AsCuGeTe (space group R3m, rhombohedral), C interstitial by r2SCAN+rVV10 -> relaxation volume of one C interstitial 4.7 Å3, total magnetic moment of the cell with one extra C atom relative to the pristine cell 0.00 Bohr magnetons
Lu2Ru2O7 (space group Fd-3m), interstitial C by r²SCAN -> relaxation volume of one C interstitial 6.3 Å3, total magnetic moment of the cell with one extra C atom relative to the pristine cell 2 Bohr magnetons
BaNiGe (space group Pnma), interstitial C by r²SCAN -> relaxation volume of one C interstitial 7.3 Å3, total magnetic moment of the cell with one extra C atom relative to the pristine cell 0.00 Bohr magnetons
WMo3 (space group Fm-3m), interstitial C by r²SCAN -> relaxation volume of one C interstitial 8.7 Å3, total magnetic moment of the cell with one extra C atom relative to the pristine cell 0.00 Bohr magnetons